Computed values

crystal & case & method & remark & initial-state contribution to the Zn 1s binding energy shift from the average over Zn atoms in the defect-free film [eV] & Zn 1s binding energy shift in the initial-state approximation, relative to the same atom without the defect [eV] \\
\hline
reduced-density amorphous InGaZnO4 (ρ = 5.24 g cm⁻³) & Zn atom (neighbours O at 1.84, 1.86 and 1.87 Å; nearest metal Ga at 3.04 Å; 2.29 Å from the defect) at an O vacancy (charge +2; the missing O was bonded to 1 In and 3 Zn; nearest metals In at 2.2 Å, Zn at 2.3 Å, Zn at 2.4 Å, Zn at 2.5 Å and Ga at 3.6 Å) & r²SCAN & not checked against measurements; a learned potential made the glass; includes a lasting rearrangement of the glass; without the cell's charged background, about 0.2 eV higher per unit of positive charge; with the core hole its sign may differ & 0.39 & 0.88 \\